Calculated properties

## TiGeO4 in I-4m2, (100) surface, 7.4 Å film
LDA results
electron affinity: 4.58 eV

## ULiN2 in I4_1/amd, (001) slab, 11.0 Å thick film
HSE06 results
remark: doubtful
electron affinity: 1.51 eV

## CdGaAsS in R3m, (11-20) surface, 16.2 Å film
r2SCAN results
electron affinity: 4.05 eV

## AuRbCsCl in R3m, (11-20) slab, 9.6 Å thick film
vdW-DF-cx results
electron affinity: 1.31 eV